Computed values

| Formula | System | Theory | Remark | one third of the trace of the 17O hyperfine tensor A, atom with the most spin, charge state +4 [MHz] |
|---|---|---|---|---|
| V_GaH_3 near the interface of amorphous Al2O3 on amorphous InGaZnO4 | within non-crystalline InGaZnO4, 2.2 Å from interface no. 1 | DFT-HSE06 | one site in one model; this method missed its lab check | -45.2 |